Rb2PbO3 [Cmc2_1, no. 36] / DD-r2SCANH with spin-orbit coupling / calculated electronic band gap: 3.95 eV